Computed values

Ir4CuAuZn6 intermetallic in No. 12
functional: LDA
remark: doubtful: it includes the strain energy of another functional's geometry
ΔHf: -0.17 eV per atom